DFT results

When an In atom (bonded to 6 O; 2.78 Å from the defect) at interstitial H (charge -1; as H on metal; nearest metals Zn at 1.7 Å, Zn at 1.7 Å, Ga at 2.2 Å, In at 2.8 Å and In at 3.0 Å) in non-crystalline InGaZnO$_4$ is calculated with r2SCAN (remark: such values missed their lab check, which had only other elements; a learned potential made the glass; usually not the lowest form at this charge), the ¹¹⁵In NMR quadrupolar coupling parameter C_Q is 172 MHz and the EFG tensor asymmetry is 0.71.